Calculated properties

HSE06 ΔSCF on r2SCAN+rVV10 geometries gives a surface Hf atom (bonded to 4 O and 2 F, and to N of the adsorbate; 1.1 Å below the adsorbate-free surface's top heavy atom) beside intact adsorbed N2 on fluorinated monoclinic HfO2(001), with 7.6 bridging F per nm² (coverage 0.95 per nm²) (remark: its lab check passed, but had no case like this; one of several forms of this termination; the surface is metastable, as it has a lower form; its calibration, in a metal, may not carry over; less sure for a transition metal in a compound) a Hf 4f7/2 binding energy (referenced to the vacuum level of the adsorbate-free surface, calibrated to one measured line) of 22.81 eV.